Task: estimate the r2SCAN+D4 result for Se-site P in BiAsSeTe₂ (space group R3m) (14.3% P doping).
Answer: calculated HOMO-LUMO energy gap ΔEHL 0.000 eV

Q: What does DFT (PBE) give for Mo-site Nb in molybdenum diphosphide (space group P6₃/mmc) (site fraction 1/8)?
A: The calculated HOMO-LUMO energy gap ΔEHL is 0.000 eV.

Q: What does HSE06@PBE give for arsenic(III) telluride (space group C2/m) (remark: doubtful)?
A: The calculated HOMO-LUMO energy gap ΔEHL is 0.700 eV.

Task: estimate the DFT (PBE) result for a neutral vacancy on the In sublattice (site 3 of 3) in ordered In₀.₇₅Ga₀.₂₅As (space group P1) (32-atom simulation cell).
Answer: calculated HOMO-LUMO energy gap ΔEHL 0.000 eV

Task: estimate the DFT (PBE) result for In₃P₂As (space group I4̄m2).
Answer: calculated HOMO-LUMO energy gap ΔEHL 0.080 eV

Task: estimate the DFT (PBE) result for a two-dimensional structure of FePTe₃.
Answer: calculated HOMO-LUMO energy gap ΔEHL 0.069 eV

Q: What does DFT (PBEsol) give for In₅AlAs₆ (space group P1)?
A: The calculated HOMO-LUMO energy gap ΔEHL is 0.041 eV.

Q: What does r2SCAN+D3(BJ) give for Cd₃Hg₃Se₂Te₄ (space group P1)?
A: The calculated HOMO-LUMO energy gap ΔEHL is 0.057 eV.

Task: estimate the SCAN result for Cd-site Ga in zincblende cadmium(II) oxide (site fraction 1/16).
Answer: calculated HOMO-LUMO energy gap ΔEHL 0.000 eV

Q: What does DFT (PBEsol) give for a neutral Hg self-interstitial in CdHgZn₂Se₄ (space group P3m1) (32-atom simulation cell)?
A: The calculated HOMO-LUMO energy gap ΔEHL is 0.000 eV.

Task: estimate the r2SCAN meta-GGA result for a neutral In vacancy (site 1 of 2) in In2Ga3Sb5 (space group P1) (30-atom cell) (remark: doubtful: the moment doesn't fit the electron count, so bands are partly filled on this k-mesh).
Answer: calculated HOMO-LUMO energy gap ΔEHL 0.000 eV

Task: estimate the PBE0 result for stannite CCdTS (space group I4̄2m).
Answer: calculated HOMO-LUMO energy gap ΔEHL 1.715 eV

Q: What does HSE06 hybrid DFT give for Cd-site Au in cubic caesium cadmium bromide (25% Au doping)?
A: The calculated HOMO-LUMO energy gap ΔEHL is 0.835 eV, the net μ_spin per cell is 0.997 μB and the highest spin moment of any atom is 0.369 μB.

Q: What does DFT-LDA give for Ag substituting for Cd in H2CdO2 (space group P-3m1) (16.7% Ag)?
A: The calculated HOMO-LUMO energy gap ΔEHL is 0.584 eV.

Task: estimate the DFT (PBEsol) result for K₆MnO₄ (space group P6₃mc).
Answer: calculated HOMO-LUMO energy gap ΔEHL 0.000 eV

Q: What does HSE06@PBE give for a neutral H interstitial in ordered Mg₀.₅Zn₀.₅F₂ (space group Cmmm) (biaxially strained by -2% in the (001) plane (tetragonal {001}), cell of 24 atoms)?
A: The calculated HOMO-LUMO energy gap ΔEHL is 3.275 eV, the net μ_spin per cell is 1 μB and the highest spin moment of any atom is 0.240 μB.

Task: estimate the PBEsol0 result for a neutral Ge vacancy in β-Ge3N4 (space group P63/m) (28-atom cell).
Answer: calculated HOMO-LUMO energy gap ΔEHL 2.046 eV, net μ_spin per cell 4 μB and highest spin moment of any atom 0.643 μB

Task: estimate the DFT (PBE) result for Bi substituting for Se (site 2 of 5) in Hf2Sn2S3Se5 (space group Pm) (1 in 10).
Answer: calculated HOMO-LUMO energy gap ΔEHL 0.000 eV

Task: estimate the DFT (PBEsol) result for a neutral Sb-on-In antisite (site 6 of 6) in In6AsSb5 (space group P3m1) (36-atom cell).
Answer: calculated HOMO-LUMO energy gap ΔEHL 0.000 eV

Task: estimate the LAK result for Si-site Co (site 3 of 5) in SnSi₅ (space group P3m1) (site fraction 1/20) (remark: doubtful: the moment doesn't fit the electron count, so bands are partly filled on this k-mesh).
Answer: calculated HOMO-LUMO energy gap ΔEHL 0.000 eV

Task: estimate the DFT-LDA result for GaAlPSb (space group Cm) (-1.5% biaxial strain in the (101̄0) plane, indexed on the ordered cell).
Answer: calculated HOMO-LUMO energy gap ΔEHL 0.184 eV

Task: estimate the DFT (PBE) result for Si substituting for B in B2PN (space group P-4m2) (6.25% Si).
Answer: calculated HOMO-LUMO energy gap ΔEHL 0.000 eV

Q: What does r2SCAN meta-GGA give for a neutral vacancy on the As sublattice (next to 1 Al and 3 Ga) in GaAl₂As₂Sb (space group P3m1) (24-atom simulation cell)?
A: The calculated HOMO-LUMO energy gap ΔEHL is 0.000 eV.

Task: estimate the DFT-LDA result for a neutral Se-on-Te antisite in Cd2SeTe (space group P3m1) (36-atom cell).
Answer: calculated HOMO-LUMO energy gap ΔEHL 0.094 eV

Task: estimate the HSE06 hybrid DFT result for a neutral vacancy on the O sublattice (next to 1 Hf and 1 Ti) in Pb₂HfTiO₆ (space group Cm) (30-atom simulation cell).
Answer: calculated HOMO-LUMO energy gap ΔEHL 1.714 eV

Q: What does rev-vdW-DF2 give for Se-site Bi (next to 3 Ge) in GeSb₂Se₄ (space group R3m) (site fraction 1/16)?
A: The calculated HOMO-LUMO energy gap ΔEHL is 0.000 eV.

Task: estimate the DFT (PBEsol) result for neutral antisite Sb on the K sublattice in K₂Sb₄S₇ (space group C2/c) (26-atom simulation cell).
Answer: calculated HOMO-LUMO energy gap ΔEHL 0.000 eV

Q: What does HSE06@PBE give for O-site N (site 3 of 3) in double perovskite Sr₂CaTeO₆ (4.17% N doping)?
A: The calculated HOMO-LUMO energy gap ΔEHL is 2.315 eV, the net μ_spin per cell is 1 μB and the highest spin moment of any atom is 0.269 μB.

Task: estimate the DFT-LDA result for As-site Ge (next to 4 Ga) in Ga₂AlNAs₂ (space group Imm2) (site fraction 1/10).
Answer: calculated HOMO-LUMO energy gap ΔEHL 0.000 eV

Q: What does DFT-LDA give for a neutral vacancy on the Te sublattice in MoSeTe (space group P6₃mc) (24-atom simulation cell)?
A: The calculated HOMO-LUMO energy gap ΔEHL is 0.160 eV.

Task: estimate the rVV10 result for a neutral Mo self-interstitial in ordered MoS₀.₂₅Se₁.₇₅ (space group P3m1) (36-atom simulation cell).
Answer: calculated HOMO-LUMO energy gap ΔEHL 0.000 eV

Task: estimate the RPBE+D3 result for CaCdPCl (space group Pmm2).
Answer: calculated HOMO-LUMO energy gap ΔEHL 0.000 eV